First-principles data

the gas-phase dissociative ionization e⁻ + 1-C4H8 → CH2CHCH2CH2⁺ (rearranged) + H + 2 e⁻ (parent molecule: 1-butene) was studied in ωB97M-V//ωB97X-D3(BJ), where its thermochemical reaction threshold ΔE(0 K) equals 10.86 eV.
Within r2SCAN+rVV10, one Zn adatom on unsupported graphene with a double vacancy whose 4 dangling bonds are each capped by one H (at its final position after adsorption) is found to have a net atomic charge of Zn from Bader analysis of 0.03 e, a Hirshfeld-partitioned spin magnetization on Zn of 0.00 Bohr magnetons, a M_tot of 0 Bohr magnetons and a shortest Zn-C distance of 3.41 angstrom.
the Σ59 (553)[1-10] symmetric tilt grain boundary in fcc Cu was studied in r2SCAN + Landauer transport (remark: this method missed its lab check), where its specific resistance equals 0.211 fΩ m², its mean electron reflectivity equals 19.3 % and its area-normalised Landauer conductance, G/A equals 0.9127 ×10¹⁵ S/m².
A Ga atom (bonded to 5 O; 3.54 Å from the defect) at an O vacancy holding one H (charge -1; as H on metal; the missing O was bonded to 2 Ga and 1 Zn; nearest metals Ga at 1.3 Å, Ga at 2.0 Å, Zn at 2.1 Å, Ga at 3.1 Å and Ga at 3.3 Å) in amorphous Ga-Zn mixed oxide with a molar Ga-to-Zn ratio of 2:1 was studied in r2SCAN (remark: such values missed their lab check; a learned potential made the glass; metals trap two of the electrons, and in HSE06 such forms are almost never as stable as charge +1), where its ⁷¹Ga QCC (C_Q) equals -6.2 MHz and its EFG asymmetry parameter η equals 0.35.
A Ga atom (neighbours O at 1.82, 1.84, 1.85 and 1.89 Å; nearest metal Zn at 2.85 Å; 2.38 Å from the defect) at interstitial H (charge +1; as a hydroxyl; nearest metals Ga at 2.4 Å, Zn at 2.4 Å, Ga at 2.6 Å, In at 2.9 Å and Ga at 3.1 Å) in amorphous In-Ga-Zn oxide (In:Ga:Zn = 1:3:6) was studied in LAK on r2SCAN geometries (remark: such values missed their lab check; a learned potential made the glass), where its ⁷¹Ga QCC (C_Q) equals 16.5 MHz and its EFG asymmetry parameter η equals 0.61.
A free-standing 1.9 nm thick (10-10) film of Os [P63/mmc] (16 atomic layers, both faces Os-terminated and cut 0.79 Å above the next layer) was studied in PBEsol + non-self-consistent spin-orbit coupling on rescaled r2SCAN geometries (remark: functionals differ widely on its moments), where its Fermi-level DOS per atom equals 0.848 states/(eV atom).
Within r2SCAN+rVV10, CO₂ on θ = 0.5 ML O (threefold hollows, 2×1) on W(110) (non-dissociative adsorption, θ = 0.88 nm⁻²) (remark: a lower site may have been missed) is found to have a shortest C_ads–W_surf bond distance of 2.17 angstrom, a shortest O_ads–W_surf bond distance of 2.07 angstrom and a maximum adsorption-induced C–O bond length change of 0.315 angstrom.
A Zn atom (bonded to 5 O; 3.68 Å from the defect) at interstitial H (charge +1; as a hydroxyl; nearest metals Ga at 2.4 Å, In at 2.6 Å, In at 2.6 Å, In at 2.9 Å and Ga at 3.2 Å) in In-Ga-Zn oxide (amorphous, 4:1:1 metal atomic ratio) was studied in LAK on r2SCAN geometries (remark: such values missed their lab check; a learned potential made the glass), where its ⁶⁷Zn quadrupole coupling C_Q (eQV_zz/h) equals -27.3 MHz.
Within rev-vdW-DF2, the reaction Co(tmeda)* → Co(CH3N(CH3)CH2CHN(CH3)CH3)* + H* on Al/Co-terminated CoAl(110) (tmeda: tetramethylethylenediamine) (remark: the barrier may be too low, as DFT didn't follow the whole path) is found to have a C-H separation at the saddle point for the dissociating bond of 1.41 angstrom, a magnitude of the TS imaginary frequency with the slab atoms held fixed of 805 cm^-1, a net Bader charge of the adsorbate at the transition state of -0.33 e and a ZPE correction to E_a,fwd of -0.17 eV.
CF4 adsorbed on bare Si0.5Ge0.5(100), with buckled dimers (p(2×2)) (coverage 0.82 per nm², intact) was studied in r2SCAN+rVV10 (remark: one random arrangement of the alloy), where its nearest nonbonded approach of adsorbate F to surface Si equals 3.25 angstrom and its maximum adsorption-induced C–F bond length change equals 0.006 angstrom.
Within PBEsol ΔSCF on r2SCAN geometries, a vacancy–hydrogen defect pair (V_Ga–Hᵢ) in monoclinic Ga₂O₃ (charge -2, on the Ga site with 4 O at 1.84 to 1.87 Å, the Ga site with 4 O at 1.84 to 1.87 Å and the Ga site with 4 O at 1.84 to 1.87 Å, atom: O with 3 Ga at 1.89 to 1.94 Å, 2.0 Å from the defect) (remark: such values missed their lab check) is found to have an O 1s core-level shift relative to the same site in the perfect crystal of -1.75 eV and an O 1s core-level binding energy shift relative to the average over O sites in the perfect crystal of -1.64 eV.
the acetic acid attack in water that cleaves the Hf–O bond of a Hf(OH)₃-OHf(OH)₃ cluster used to model HfO₂ (microsolvated by 3 extra waters, 1 mol/L etchant, metal binds the entering ligand first) was studied in r2SCAN-D4/SMD//B3LYP-D4 (remark: this method missed its lab check; the metal has fewer neighbors than in many solids, so may react far more easily than its film; the metal may hold too few waters; ωB97M-V's barriers on metals are below measured ones; forms with a further bridge, which can be much lower, were left out), where its ΔG‡(25 °C, largest rise from reactants or any earlier minimum) equals 47.0 kJ/mol and its log10 of the reaction rate per bond in 1/s from the Eyring equation at 25 °C with 1 M etchant equals 4.6.
one extra Rh atom in amorphous SiC:H containing 42% H (defect charge -1, E_F at mid-gap, mean over cells (lowest-energy site in each)) was studied in r2SCAN (remark: not checked against measurements; the glass is a bond-switching model), where its solution energy referenced to bulk Rh equals 0.49 eV and its solution energy relative to a free rhodium atom equals -4.92 eV.
As on Si's site in beta-Si3N4 [P63/m] (in its lowest form at each charge) was studied in HSE06 (remark: not checked against measurements), where its lowest principal value of the elastic dipole tensor for q = -1, E_F = E_VBM (positive = expansive) equals 0.3 eV, its median eigenvalue of P_ij for q = -1 and E_F = E_v (positive = lattice expansion) equals 4.9 eV and its largest elastic dipole eigenvalue at charge -1, Fermi energy at the valence-band maximum (positive if the lattice expands) equals 18.4 eV.
Within r2SCAN molecular dynamics, the recoil ejection of SiH2 from the surface of (2×1)-reconstructed Si(100) surface with one H per dimer atom, to which 1.7 HCl per nm² are then added (individual trajectory after a 6.457 eV surface-normal kick toward the vacuum on SiH₂ as a whole, linked to the slab by 2 Si–Si bonds, its Si located 1.82 Å below the uppermost atom, 1.18 nm² cell at 0 K) is found to have a vertical displacement of SiH₂ at 206.84 fs of 3.50 angstrom and a vertical displacement of SiH₂ at 284.62 fs of 4.00 angstrom.
the hydrogen–krypton neutral-atom pair in isolation (b = 0 trajectory on the lowest electronic state found, as a function of relative translational energy) was studied in scalar-relativistic PBE0 (remark: not checked against measurements), where its classical turning point at 1000 eV equals 0.1728 angstrom and its classical turning point at 3000 eV equals 0.0903 angstrom.